First-principles data

When NaLi2O3 in R32 is calculated with DFT-r2SCAN (remark: doubtful: the cell and its end members may not have kept one structure), the enthalpy of mixing ΔH_mix from the P-6m2 end members LiO and NaO is 110.9 meV/atom.